First-principles data

Calculations on SiOCH3 adsorbed at the Si-terminated ZrSi2(021) surface, indexed with c < a < b with rev-vdW-DF2 yield a net Bader charge of the adsorbate of -0.16 e, a ΔΦ_ads at an area of 0.92 nm² per adsorbate of -0.45 eV and an upper end of the adsorbate's harmonic vibrational spectrum of 3024 1/cm.
With rev-vdW-DF2, we obtain for HCO/Ir(111) with 1.2 EtCp nm⁻² preadsorbed (A = 1.61 nm²) a net Bader charge of the adsorbate of -0.49 e, a Δφ on adsorption of 0.01 eV and an upper end of the adsorbate's harmonic vibrational spectrum of 2911 1/cm.